First-principles data

We ran r2SCAN with spin-orbit coupling on indium sesquitelluride (In2Te3) [Cc] and found that its spin splitting at the top of the valence band with the r2SCAN meta-GGA is 17 meV, its αR (VBM, r2SCAN) is 0.40 eV Å, its uniaxial share of the spin texture around the valence band maximum, calculated with r2SCAN is 64 %, its overall weight of one spin axis in the VB-edge spin texture with the r2SCAN meta-GGA is 64 % and its r2SCAN spin splitting at the conduction band minimum is 0.000 meV. When BaSrHf2Te6 [Pmn21] is calculated with r2SCAN with spin-orbit coupling, the spin splitting at the top of the valence band with the r2SCAN meta-GGA is 13 meV, the αR (VBM, r2SCAN) is 0.63 eV Å, the uniaxial share of the spin texture around the valence band maximum, calculated with r2SCAN is 100 %, the overall weight of one spin axis in the VB-edge spin texture with the r2SCAN meta-GGA is 100 % and the r2SCAN spin splitting at the conduction band minimum is 18 meV. We ran r2SCAN with spin-orbit coupling on Tl3TaS4 [I-43m] and found that its spin splitting at the top of the valence band with the r2SCAN meta-GGA is 5 meV, its αR (VBM, r2SCAN) is 0.20 eV Å, its uniaxial share of the spin texture around the valence band maximum, calculated with r2SCAN is 100 %, its conduction-band ΔSO (r2SCAN+SOC) is 0.604 eV and its r2SCAN spin splitting at the conduction band minimum is 0.000 meV. When LuAsOBr [P-3m1] is calculated with r2SCAN with spin-orbit coupling, the spin splitting at the top of the valence band with the r2SCAN meta-GGA is 0.000 meV, the αR (VBM, r2SCAN) is 0.00 eV Å, the r2SCAN spin splitting at the conduction band minimum is 0.000 meV, the αR (CBM, r2SCAN) is 0.00 eV Å and the valley splitting at the valence band maximum (r2SCAN) is 0.000 meV. We ran r2SCAN with spin-orbit coupling on LiTlO [P3m1] and found that its spin splitting at the top of the valence band with the r2SCAN meta-GGA is 10 meV, its r2SCAN spin splitting at the conduction band minimum is 48 meV, its αR (CBM, r2SCAN) is 0.75 eV Å, its r²SCAN single-axis weight of the spin polarisation at the bottom of the conduction band is 99 % and its overall single-axis fraction of the CBM spin texture (r2SCAN) is 50 %. We ran r2SCAN with spin-orbit coupling on Tl3ScF6 [Cc] and found that its spin splitting at the top of the valence band with the r2SCAN meta-GGA is 1 meV, its r2SCAN spin splitting at the conduction band minimum is 51 meV and its valley splitting at the valence band maximum (r2SCAN) is 1 meV. We ran r2SCAN with spin-orbit coupling on CsNa2Au3S3 [Pmma] and found that its spin splitting at the top of the valence band with the r2SCAN meta-GGA is 0.000 meV, its αR (VBM, r2SCAN) is 0.00 eV Å, its r2SCAN spin splitting at the conduction band minimum is 0.000 meV, its αR (CBM, r2SCAN) is 0.00 eV Å and its valley splitting at the valence band maximum (r2SCAN) is 0.000 meV. We ran r2SCAN with spin-orbit coupling on V2WO8 [C2] and found that its spin splitting at the top of the valence band with the r2SCAN meta-GGA is 0.000 meV, its αR (VBM, r2SCAN) is 0.00 eV Å, its r2SCAN spin splitting at the conduction band minimum is 28 meV, its αR (CBM, r2SCAN) is 0.34 eV Å and its r²SCAN single-axis weight of the spin polarisation at the bottom of the conduction band is 70 %.